Calculated properties

compound & symmetry & case & method & remark & E$_{form}$ [eV] \\
\hline
intermetallic La$_2$Au$_4$InGa$_3$ & P-4m2 & neutral La$_\text{i}$, vs. pure elements, 30 atoms/cell & mBEEF & doubtful: it includes the strain energy of another functional's geometry & 1.8 \\
KZrF$_5$ (potassium zirconium fluoride) & Immm & neutral O$_\text{i}$, vs. pure elements, 28 atoms/cell & r2SCAN+D3(BJ)-ATM & doubtful & 2.3 \\
Ga2Al & P4/mmm & neutral Ga vacancy, 54-atom cell, Ga-rich & DFT-r2SCAN & - & 0.4 \\
Ca6ZrSe8 & Fm-3m & neutral Ca interstitial, 30-atom cell, from the pure elements & DFT (LDA) & doubtful: it includes the strain energy of another functional's geometry & -2.0 \\
intermetallic YRuZn$_2$ & I4/mmm & neutral Y$_\text{Zn}$, vs. pure elements, 32 atoms/cell & r2SCAN+rVV10 & - & 1.4 \\
Y2ZrO5 & C2/c & neutral O vacancy (site 2 of 3), 32-atom cell, from the pure elements & DFT-PBEsol & - & 6.7 \\
Cd$_5$PbS$_3$Se$_3$ & Cm & neutral Se$_\text{i}$, vs. pure elements, 36 atoms/cell & MACE-MPA-0 (machine-learned potential) & - & 1.0 \\
Cu6MnWSe8 & P-4m2 & neutral Se vacancy (next to 3 Cu and 1 Mn), 32-atom cell, from the pure elements & vdW-DF2 & doubtful: it includes the strain energy of another functional's geometry & 1.9 \\
La2Pt3Zn2 & P21/m & neutral La interstitial, 28-atom cell, from the pure elements & DFT-r2SCAN & doubtful: it includes the strain energy of another functional's geometry & 3.6 \\
CuHg$_2$GaSe$_4$ (copper mercury gallium selenide) & I-42m & neutral Cu$_\text{Ga}$, vs. pure elements, 32 atoms/cell & DFT (LDA) & doubtful: it includes the strain energy of another functional's geometry & 2.0 \\
Hf$_3$VS$_8$ (hafnium vanadium sulfide) & P2/m & neutral v$_\text{Hf}$ (site 3 of 3), vs. pure elements, 24 atoms/cell & SevenNet-l3i5 (machine-learned potential) & doubtful: it includes the strain energy of another functional's geometry & 7.4 \\
GeSiO$_4$ & P222$_1$ & neutral V$_\text{O}$ (next to 1 Ge and 1 Si), vs. pure elements, 24 atoms/cell & DFT-HSE06 & - & 4.1 \\